Simulation summary

[r²SCAN + SOC] cotunnite-type manganese difluoride (space group Pnma): magnetocrystalline anisotropy coefficient = 0.27 MJ/m³, anisotropy energy E_ani = 0.054 meV per magnetic atom